First-principles data

## niobium cobalt silicide Nb2CoSi2 (Immm), (112) slab, top layer Si, then Nb
DFT-r2SCAN results
mean in-plane tensile surface stress: 1.4 N/m